First-principles data

dissociation of adsorbed HCOOH into adsorbed CHOH and O on CH₂CHCHCH₂-precovered Mo(110) (1.8 CH₂CHCHCH₂ per nm²), 1.12 nm² of surface per periodic cell; harmonic transition-state theory on rev-vdW-DF2 (remark: this method missed its lab check on clean surfaces' barriers; the layer has a lower arrangement that the search missed; the barrier may be too high, as the path starts above the reactants' lowest state; any barrier to entering the layer is left out); decadic logarithm of the reactive sticking coefficient at 300 °C in the absence of blocking by the layer: 0.0
reaction Ru(cymene)(chd)* → Ru(chd)* + cymene* on Ru(0001) precovered with 3.8 NH per nm², 1.59 nm² cell, chd: 1,3-cyclohexadiene, cymene: p-cymene; harmonic transition-state theory on RPBE//rev-vdW-DF2 (remark: any barrier to entering the layer is left out; DFT didn't follow the whole path; the saddle is mainly another motion than the bond's breaking; may be too fast, as any rise to the separated fragments isn't counted); decadic logarithm of the reactive sticking coefficient at 300 °C in the absence of blocking by the layer: -30.6
the reaction N2H4* → NH2NH* + H* on Rh(211) precovered with 1.7 acac per nm², 1.78 nm² cell, acac: acetylacetonate; harmonic transition-state theory on RPBE//rev-vdW-DF2 (remark: any barrier to entering the layer is left out); decadic logarithm of the reactive sticking coefficient at 300 °C in the absence of blocking by the layer: -3.9